Calculated properties

| compound | space group | method | result |
|---|---|---|---|
| AgInY2 | Fm-3m, no. 225 | r2SCAN meta-GGA | phonon energy at 50% accumulation of the 77 K electrical resistivity 5.6 meV |
| Cu2Ge3O8 | C2/m, no. 12 | r2SCAN meta-GGA | minimum Ge–O interatomic distance 1.83 Å; minimum Cu–O interatomic distance 1.99 Å |
| AsNaSr | P-62m, no. 189 | r²SCAN+rVV10 and r²SCAN | effective longitudinal optical phonon frequency 23 meV |
| CaF6Pt | P-31c, no. 163 | r2SCAN meta-GGA | vib. free energy (50 K) 54 meV atom⁻¹; vib. free energy (100 K) 51 meV atom⁻¹; vib. free energy (200 K) 37 meV atom⁻¹; vib. free energy (298 K) 15 meV atom⁻¹; vib. free energy (600 K) -92 meV atom⁻¹; vib. free energy (1000 K) -290 meV atom⁻¹ |